First-principles data

Crystal	System	Theory	Remark	Activation energy E_a (reference: reactants adsorbed separately) [eV]
Ir(acac)2(ad) + O(ad) → Ir(CH3C(O)CHC(CH2)O)(acac)(ad) + OH(ad) on the (100) face of iridium	acac: acetylacetonate	r2SCAN+rVV10//rev-vdW-DF2	the same calculation in rev-vdW-DF2 missed its lab check; the barrier may be too low, as DFT didn't follow the whole path; the barrier may be far too high, as the path may not begin at the reactant's lowest pose	1.30